BaSrZrSnO6 (I-4) | r²SCAN | density 6.255 g/cm³ | mean distance to the nearest neighbour 2.203 Å | lattice constant a 5.821 Å | lattice constant c 8.318 Å | mean distance from Sr to its 8 nearest neighbours 2.795 Å | mean distance from Ba to its 8 nearest neighbours 2.846 Å
ordered Al0.5In0.5GaZnO4 (Pm) | GGA-PBEsol | density 5.841 g/cm³ | mean distance to the nearest neighbour 1.940 Å | lattice constant a 5.602 Å | lattice constant b 3.209 Å | lattice constant c 8.733 Å | β of the conventional cell 102.0 °